First-principles data

Neutral V<sub>P</sub> in GaIn<sub>2</sub>P<sub>2</sub>As (P-3m1) (24-atom cell, from the pure elements) was studied in DFT (PBEsol), where its ΔE<sub>f</sub> equals 0.21 eV.
Neutral V<sub>Si</sub> (4-fold site) in GaNi<sub>4</sub>La<sub>2</sub>Si<sub>3</sub> (P-4m2) (30-atom cell) was studied in AM05, where its N(E) within ~0.4 eV of E<sub>F</sub> equals 0.782 states/eV per atom.
Within r2SCAN meta-GGA, a (110) slab of MoV<sub>2</sub>Nb (P4/mmm) (4.3 Å film) is found to have a γ<sub>surf</sub> of 2.59 J/m^2.
Cd<sub>3</sub>ZnCsPAs<sub>2</sub> (Fmmm) was studied in r2SCAN meta-GGA, where its atomic volume equals 26.3 Å³/atom.
Within DFT (PBEsol), NbY<sub>4</sub>N<sub>5</sub> (I4) is found to have a N(E) within ~0.2 eV of E<sub>F</sub> of 0.272 states/eV per atom.
Within DFT (PBEsol), a film with its surfaces parallel to the (110) planes of MnInI<sub>3</sub> (about 8 Å thick (on the ordered crystal's own axes), with Cl for the outermost I) is found to have an average nearest-neighbor distance of 2.606 Å, a thickness between the outermost atoms of 6.370 Å and a first-neighbor distance from a substitutional site to the film's host atoms of 2.224 Å.
CuPt<sub>6</sub>Co<sub>5</sub> (Cmmm) was studied in PET-OMat-S (machine-learned potential), where its atomic volume equals 13.5 Å³/atom.
2H-silver aluminium oxide was studied in DFT (PBEsol), where its computed width of the largest electronic gap close to E<sub>F</sub> equals 1.530 eV and its computed ε(lowest unoccupied) − ε(highest occupied) equals 1.530 eV. In experiments on AgAlO2 (β, cristobalite type), the band gap is 2.83 eV.
Within HISS, the (11-20) surface of Sc4GaGeC2 (P-6m2) (8.2 Å film) (remark: doubtful) is found to have a N(E) within ~0.2 eV of E<sub>F</sub> of 0.185 states/eV per atom.
Within DFT-LDA, neutral Se<sub>Te</sub> (site 1 of 2) in MoW<sub>2</sub>Se<sub>2</sub>Te<sub>4</sub> (P-6m2) (36-atom cell, from the pure elements) (remark: doubtful: it includes the strain energy of another functional's geometry) is found to have a ΔE<sub>f</sub> of -0.64 eV.
Neutral H<sub>i</sub> in Cu<sub>2</sub>Ca<sub>2</sub>AsSb (P-6m2) (24-atom cell, from the pure elements) was studied in optB88-vdW (remark: doubtful: it includes the strain energy of another functional's geometry), where its ΔE<sub>f</sub> equals 0.25 eV.
Within MACE-MPA-0 (machine-learned potential), PdCs<sub>2</sub>Te<sub>2</sub> (Pbam) is found to have an atomic volume of 39.6 Å³/atom.
Within HSE06 hybrid DFT, neutral Zn<sub>Si</sub> (site 2 of 3) in ZnRu<sub>6</sub>Si<sub>5</sub> (C2/m) (24-atom cell) is found to have a N(E) within ~0.4 eV of E<sub>F</sub> of 0.268 states/eV per atom.
Zn substituting for Pt in 1T-PtS2 (P-3m1) (1 in 9) was studied in r2SCAN meta-GGA (remark: doubtful: the moment doesn't fit the electron count, so bands are partly filled on this k-mesh), where its net spin magnetization integrated over the cell equals 0.613 μB and its maximum local spin moment equals 0.085 μB.
Within MACE-MPA-0 (machine-learned potential), Ag<sub>Pd</sub> (site 1 of 4) in Zn<sub>2</sub>Pd<sub>9</sub>Pt (P4/mmm) (1 in 36) is found to have a substitution energy E<sub>sub</sub> of 0.15 eV.
A (11-20) slab of SnCd<sub>4</sub>S<sub>3</sub>Te<sub>2</sub> (R3m) (8.3 Å film) was studied in DFT (PBEsol), where its EA equals 3.89 eV.
Within DFT (PBEsol), a (100) slab of InCd<sub>2</sub>CuS<sub>4</sub> (I-42m) (8.5 Å film) is found to have a γ<sub>surf</sub> of 0.94 J/m^2.
Within OFR2, SnInPd<sub>5</sub>Ni (Amm2) is found to have a N(E) within ~0.4 eV of E<sub>F</sub> of 0.736 states/eV per atom.
Within DFT (PBEsol), the (010) surface of Na2CN2 (C2/m) (9.9 Å film) is found to have an EA of 1.47 eV.
Within r2SCAN meta-GGA, Ni<sub>2</sub>RuY<sub>3</sub> (P4/mmm) is found to have a computed band-gap energy of 0.00 eV.
Br substituting for I (site 1 of 2) in CsRb2YI6 (R3) (1 in 18) was studied in r2SCAN meta-GGA, where its substitution energy E<sub>sub</sub> equals -0.62 eV.
A (110) slab of SnInI<sub>3</sub> (C2/m) (17.2 Å film) was studied in r²SCAN+rVV10 (remark: doubtful: it includes the strain energy of another functional's geometry), where its γ<sub>surf</sub> equals 0.19 J/m^2.
Within r²SCAN+D4, a (010) slab of BaCs<sub>2</sub>I<sub>4</sub> (C2/m) (5.1 Å film) is found to have a valence band maximum below the vacuum level of 6.31 eV.
Within LAK, Cs<sub>Ba</sub> (6-fold site) in Ba<sub>3</sub>SeO<sub>6</sub> (R-3) (1 in 9) is found to have a net spin magnetization integrated over the cell of 1 μB and a maximum local spin moment of 0.091 μB.